r2SCAN gives LiCa2Pd3(0001) surface (space group R-3m) a work function Φ of 2.67 eV.

r2SCAN+rVV10 gives BaMg2O3 (space group Immm) an E_f of -2.92 eV atom⁻¹.